Computed values

[PET-OMat-S (machine-learned potential)] AlSb (Cmcm), (100) surface, 10.9 Å film: surface formation energy = 0.37 J m⁻²
[DFT (LDA)] Au (Fm-3m), (111) surface, 9.3 Å film: surface formation energy = 1.13 J m⁻²; vs observed: Au (fcc, Fm-3m): mean surface energy 1.4 J/m² (solid surface tension)
[PBE+D3(BJ)] (010) In5P3As2 surface (Cm), 8.6 Å film (remark: doubtful: it includes the strain energy of another functional's geometry): surface formation energy = 0.74 J m⁻²
[PBE+U] rutile (TiO2), (001) face, 5.9 Å film (remark: doubtful: it includes the strain energy of another functional's geometry): surface formation energy = 1.35 J m⁻²; vs observed: TiO2 (rutile, P42/mnm): mean surface energy 2.2 J/m² (anhydrous surface)
[DFT (PBE)] (110) MoNi surface (P4/mmm), 5.5 Å film (remark: doubtful: it includes the strain energy of another functional's geometry): surface formation energy = 2.64 J m⁻²
[DFT (PBE)] D019 Fe3Ga (P63/mmc), (0001) surface, 6.2 Å film (remark: doubtful: it includes the strain energy of another functional's geometry): surface formation energy = 2.14 J m⁻²
[DFT (PBEsol)] (100) Au2Cu2InSn surface (I4mm), 6.0 Å film: surface formation energy = 1.02 J m⁻²
[PET-OMat-S (machine-learned potential)] NbNi2Al (Fm-3m), (110) surface, 8.4 Å film: surface formation energy = 1.89 J m⁻²